Computed values

| Compound | Case | Functional | Remark | Zr 3d XPS binding energy difference (solid vs. Fermi level minus gas-phase ZrF4 vs. vacuum level) [eV] |
|---|---|---|---|---|
| monoclinic ZrO2(010) between TiN(001) electrodes with 5.5 more O per nm² | Zr atom (bonded to 6 O at 2.05 to 2.15 Å; 3.5 Å from the defect's centre; 3.4 Å into the monoclinic ZrO2(010) from the electrode's outer plane) at La on Zr's site (2.8 Å into the monoclinic ZrO2(010) from the electrode's outer plane) in a stack | PBEsol ΔSCF on r²SCAN geometries | atoms' shifts narrowly missed their lab check; one small model of the interface; includes a wider rearrangement of the stack; a final state screened by an electron from the metal, up to 1 eV under the poorly screened one; the oxide's binding energies are probably too high | -9.13 |
| amorphous ZrO2 layer contacted on both sides by Pt(111) | Zr atom (bonded to 5 O at 2.04 to 2.15 Å and 2 Pt at 2.83 to 3.41 Å; 2.5 Å into the amorphous ZrO2 from the electrode's outer plane) in a stack | LAK ΔSCF on r²SCAN geometries | atoms' shifts narrowly missed their lab check; one small model of the interface; the oxide's binding energies are probably too high | -10.09 |